First-principles data

Task: estimate the DFT-r2SCAN result for 4H-Ge.
Answer: elastic-constant Debye temperature TD 373.3 K
In the lab, Ge (phase not stated) shows a Debye temperature of 374 K (low-temperature value).

Q: What does DFT-PBEsol give for ZrB (zirconium boride) in Pnma (using the TiB cell parameters)?
A: The elastic-constant Debye temperature TD is 748.0 K.

Q: What does PET-MAD-S 1.6 (machine-learned potential) give for the Pd-Au-Al compound PdAuAl2 in C2/m?
A: The elastic-constant Debye temperature TD is 287.9 K.

Task: estimate the DFT-r2SCAN result for Ni2AuAgSn4 in P2/m.
Answer: elastic-constant Debye temperature TD 248.0 K

Task: estimate the HISS result for NbRuMo4 in Cmmm.
Answer: elastic-constant Debye temperature TD 473.2 K

Q: What does DFT-r2SCAN give for CdZn3S3Se in Cm (using the MgZn3S3Se cell parameters)?
A: The elastic-constant Debye temperature TD is 288.0 K.

Task: estimate the DFT-PBEsol result for Ti5Ga3 in Cmmm.
Answer: elastic-constant Debye temperature TD 397.7 K

Task: estimate the DFT-HSE06 result for Rb2PbSb2 in Ibam.
Answer: elastic-constant Debye temperature TD 101.5 K